* amorphous SiO2 surface carrying 4.1 × 10¹⁴ OH/cm², band of the Si-O stretch of O bonded to Ru and Si (the higher in wavenumber of 2 such; one mode per cell) at the reacting site after the step O-H* + O-Ru(EtCp)* → (O)2Ru* + EtCpH (earlier: Ru(EtCp)(dmpd) binds at O-H and loses dmpd as Hdmpd; dmpd = 2,4-dimethylpentadienyl), 1.5 nm² cell: r2SCAN+rVV10 (remark: not checked against measurements; one small patch, and a learned potential made the glass; the product may have lower forms) infrared intensity (per cell, field normal to the surface) 95 km/mol